{"formula": "Rh-In compound Rh₃In", "sg": "No. 59", "case": "(100) face, t_film = 6.8 Å", "xc": "HSE12", "calculated band gap [eV]": 0.00}